DFT results

compound	symmetry	functional	density of states within about 0.4 eV of the Fermi level [states/eV per atom]
Tl2Te5	C2/c	rev-vdW-DF2	0.413